CH$_3$N(CH)CHCN(CH$_2$)CH$_3$ adsorbed on the Co (0001) facet by RPBE//rev-vdW-DF2 (remark: the same calculation in rev-vdW-DF2 missed its lab check) → formation energy E$_f$ with respect to gaseous CH$_4$, NH$_3$ and H$_2$ 10.02 eV
single H$_2$ molecule on suspended graphene with a one-ring hexavacancy whose 6 edge carbons are substituted by nitrogen, dissociated and chemisorbed by r²SCAN+rVV10 (remark: one such state, which may not be the lowest) → net spin magnetic moment μ$_s$ 0.00 μB
gaseous SeOBr, name: bromooxoselenium by ωB97M-V//ωB97X-D3(BJ) (remark: not checked against measurements) → ionisation energy (vertical) 9.56 eV, adiabatic ionization energy 9.41 eV, electron affinity at the fixed neutral geometry 1.91 eV
SiH$_3$OCH(CH$_2$N(CH$_3$)$_2$)(CH$_3$) adsorbate on the Cu(111) slab by detailed balance with unit sticking on rev-vdW-DF2 (remark: this method missed its lab check on binding energies; some starts fell apart, so it may be short-lived) → log₁₀ of the desorption rate coefficient in s⁻¹ at 200 °C 10.3, log₁₀ of the desorption rate coefficient in s⁻¹ at 300 °C 11.3, log₁₀ of the desorption rate coefficient in s⁻¹ at 400 °C 12.0
pair of neutral Li and Ag atoms in vacuum, lowest unrestricted SCF solution located by scalar-relativistic r²SCAN → net number of unpaired electrons at 1.4 Å 0.00, net number of unpaired electrons at 1.5 Å 0.00, net number of unpaired electrons at 1.6 Å 0.00, net number of unpaired electrons at 1.8 Å 0.00, net number of unpaired electrons at 2 Å 0.00
α-Al2O3 in R-3c, Si on Al's site next to interstitial H, charge -1, spin 1/2, about C3 symmetry, nucleus: O with 1 Si at 1.80 Å and 3 Al at 1.87 to 1.96 Å, 1.8 Å from the atom with the most spin, mean of 3 alike by DFT-HSE06 → ¹⁷O A-tensor eigenvalue of smallest magnitude -88.0 MHz, ¹⁷O HFC principal value A$_{ii}$ (second largest in magnitude) -88.8 MHz, ¹⁷O principal hyperfine coupling constant (largest in magnitude) -121 MHz, core-polarization contribution to the ¹⁷O isotropic hyperfine coupling constant 7.02 MHz
T-phase (P42/nmc) Hf$_{0.5}$Zr$_{0.5}$O$_2$ (001) film with 6 layers of metal ions and vacuum on both sides, indexed on a 3.6 × 3.6 × 5.2 Å cell, Hf and Zr in alternate planes, at +1.5% biaxial strain, bare, held to its symmetry by r²SCAN+rVV10 (remark: not checked against measurements; keeps its phase only while its symmetry is held) → ECN of cation layer 1 from each surface, averaged over the two sides 4.7, ECN of cation layer 2 from each surface, averaged over the two sides 5.7, ECN of cation layer 3 from each surface, averaged over the two sides 6.2
an adlayer of Me-amd on Ni/Si-terminated NiSi(111), 1.54 nm² cell, Me-amd: N,N'-dimethylacetamidinate by optB88-vdW//rev-vdW-DF2 (remark: not checked against measurements; a forced packing, past saturation) → adlayer energy of formation normalized per adsorbate, 4.5 adsorbates per nm², reference gases CH$_4$, NH$_3$ and H$_2$ 3.72 eV
gas-phase reaction Ni(EtCp)2 → Ni(cyclo[C(CH2)CHCHCHCH])(EtCp) + CH3 by r²SCAN+rVV10//PBE0-D3(BJ) (remark: not checked against measurements) → ΔH$_{rxn}$ at 298 K 251.8 kJ/mol
(101) surface of α-cristobalite SiO$_2$ with a single-silanol density of 4.9 nm⁻², C atom (in C4H12N2Si; bonded to 2 H and N) of the adsorbed product of the step O-SiH(NMe2)2* + H → O-SiH(NMe2)(NMeCH2)* + H2 (earlier: SiH(NMe2)3 binds at O-H and loses NMe2 as HNMe2), θ = 0.61 nm⁻² by PBEsol ΔSCF on r²SCAN+rVV10 geometries (remark: not checked against measurements; the product may have lower forms; about the mean of a spin-split line) → C 1s XPS chemical shift vs. gas-phase SiH[N(CH3)2]3 (C bonded to 3 H and N) -0.62 eV
phosphorus-doped oxide (PSG) with 1 P per 8 Si (Si$_{32}$P$_4$O$_{74}$ cell), one NO molecule, most stable site in a single supercell, center 3.12 Å from the nearest unperturbed host atom, shortest guest–host distance d(O–O) = 3.08 Å, static by r²SCAN+rVV10 (remark: the glass is a bond-switching model; the search can miss sites where the gas takes an electron or reacts) → guest harm. vib. freq. (highest, glass fixed) 1990 cm-1, 2nd largest harmonic wavenumber of the guest species with the host immobilized 110 cm-1, 3rd highest guest harmonic frequency in the frozen-host approximation 90 cm-1, 4th highest harmonic frequency of the guest (host atoms fixed) 80 cm-1, 5th highest harmonic frequency of the guest (host atoms fixed) 40 cm-1, 6th highest harmonic frequency of the guest (host atoms fixed) 30 cm-1
hexagonal SiC in P6$_3$mc, interstitial Si at the Si core of the Frank partial of vacancy type, 4H polytype, b = 1/4[0001], ξ along ⟨11-20⟩, faulted (0001) plane, lowest-energy core among those searched, 12.3 Å line length per defect by dielectric-dependent r²SCAN hybrid on r²SCAN geometries (remark: the same calculation in r2SCAN missed its lab check in Si; the core shifts or is rebuilt, so it depends on the defects' spacing) → defect–dislocation binding energy at midgap E$_F$, q = +1 at the core and q = +2 in the bulk, positive for attraction 5.92 eV
hydrolytic cleavage of the silicon–oxygen bond of the SiO$_2$ model compound Si(OSiH$_3$)$_2$F-OSiH$_3$ by H2O in an aqueous medium, model with 3 extra explicit waters, reacting associatively in pure water by LC-ωPBE-D3(BJ)/SMD//B3LYP-D4 (remark: this method missed its lab check) → G(TS4) − G(separated reactants) for Si-O cleavage at 25 °C 54.1 kJ/mol, ΔG(separated reactants → product complex) at 25 °C 26.7 kJ/mol
gas-phase dissociation WO(OMe)2⁻ → WO(OMe)⁻ + OCH3 by ωB97M-V//ωB97X-D3(BJ) (remark: not checked against measurements; a ground state's spin is unsure) → reaction energy for dissociation at 0 K 3.89 eV
NiZnSb in F-43m by RPBE + Boltzmann transport with electron-phonon scattering (remark: the same calculation in r2SCAN missed its lab check) → ρ$_{ph}$(295 K) 10.2 μΩ·cm, electron mean free path λ at 295 K, from the ρλ product and the phonon-limited resistivity 10.2 nm
free-standing (001) slab of antipolar orthorhombic (Pbca) HfO$_2$ with 6 cation layers, Miller indices referred to a 10.0 × 5.2 × 5.0 Å cell, under +1.5% biaxial strain, clean surfaces by r²SCAN+rVV10 (remark: not checked against measurements) → ECN of cation layer 1 from each surface, averaged over the two sides 4.9, ECN of cation layer 2 from each surface, averaged over the two sides 6.7, ECN of cation layer 3 from each surface, averaged over the two sides 6.9